Simulation summary

Task: estimate the r2SCAN+rVV10 result for a film of P-31c Ti<sub>6</sub>O (10-10) on Im-3m Ta (110).
Answer: work of separation per unit area 4.11 J/m2, shortest film–substrate distance 2.53 Å and V<sub>CPD</sub> -1.74 eV

Q: What does r2SCAN+rVV10 give for a film of I4/mmm MoSi<sub>2</sub> (101) on I4/mmm Bi<sub>2</sub>O<sub>2</sub>Te (101)?
A: The shortest film–substrate distance is 1.64 Å and the interface dipole is 1.88 eV.

Task: estimate the r2SCAN with HSE06 band edges result for a film of Mo on Ga<sub>2</sub>AsP (001) (remark: this method failed a lab check: a barrier's change between two contacts on one III–V crystal; this method failed a lab check: a barrier's change between two nitrides or other such compounds on Si or Ge).
Answer: Schottky barrier to the conduction band 0.979 eV and Schottky barrier to the valence band 0.829 eV

Q: What does r2SCAN+rVV10 with HSE06 band edges give for the Pm-3m YbHg (100)/Pnma Sr<sub>3</sub>GeO (010) contact (remark: this method failed a lab check: a barrier's change between two metals on one substrate)?
A: The Schottky barrier to the conduction band is 0.489 eV and the Schottky barrier to the valence band is 0.168 eV.

Task: estimate the r2SCAN+rVV10 result for a film of P-3m1 SnS<sub>2</sub> (0001) on P4<sub>1</sub>2<sub>1</sub>2 MgAs<sub>4</sub> (100).
Answer: work of separation per unit area 0.238 J/m2, shortest film–substrate distance 2.46 Å and interface dipole 0.628 eV

Q: What does r2SCAN+rVV10 give for a film of P-6m2 WC (10-10) on Cmcm ScGe<sub>2</sub> (010)?
A: The work of separation per unit area is 3.16 J/m2, the shortest film–substrate distance is 1.96 Å and the V<sub>CPD</sub> is 0.445 eV.

Task: estimate the r2SCAN+rVV10 with HSE06 band edges result for P-6m2 InSe (0001) on a F-43m InP (111)B substrate.
Answer: barrier height for holes going from InSe to InP -0.786 eV and barrier height for electrons going from InP to InSe -1.07 eV

Q: What does r2SCAN+rVV10 with HSE06 band edges give for Pnma Ca<sub>3</sub>SiO (110) on a Pbam Pb<sub>3</sub>O<sub>4</sub> (110) substrate?
A: The barrier height for holes going from Ca<sub>3</sub>SiO to Pb<sub>3</sub>O<sub>4</sub> is 1.70 eV and the barrier height for electrons going from Pb<sub>3</sub>O<sub>4</sub> to Ca<sub>3</sub>SiO is 0.509 eV.

Task: estimate the r2SCAN+rVV10 result for a film of P-42<sub>1</sub>c Pd<sub>4</sub>Se (100) on P-42<sub>1</sub>c Pd<sub>4</sub>S (100).
Answer: work of separation per unit area 3.34 J/m2, shortest film–substrate distance 2.65 Å and V<sub>CPD</sub> -0.0255 eV

Task: estimate the r²SCAN result for Ho<sub>5</sub>Ni<sub>2</sub>Sb (I4/mcm).
Answer: modulus of rigidity (G) 26 GPa and E 69 GPa

Q: What does r2SCAN+rVV10 with HSE06 band edges give for F-43m AlAs (110) on a F-43m CdS (110) substrate?
A: The barrier height for holes going from AlAs to CdS is 0.916 eV and the barrier height for electrons going from CdS to AlAs is 0.786 eV.

Task: estimate the r2SCAN+rVV10 result for a film of I4/mmm In (001) on P-3m1 PtS<sub>2</sub> (0001).
Answer: shortest film–substrate distance 2.82 Å and interface dipole -1.09 eV